{"compound": "rs-ZnO with 16.7 cation% Mn", "system": "stress-free, one quasi-random Zn40Mn8O48 cell", "method": "PBEsol", "remark": "not checked against measurements", "lattice parameter a [Å]": 4.289}
{"compound": "AlN:Ca,Ti (8.33 and 8.33 cat%, respectively), layered hexagonal structure with the layers fixed flat", "system": "clamped to the wurtzite phase's (0001) plane at +3% biaxial strain, one quasi-random Al40Ca4Ti4N48 cell", "method": "LDA", "remark": "not checked against measurements", "lattice parameter a [Å]": 3.257, "c lattice parameter [Å]": 4.282}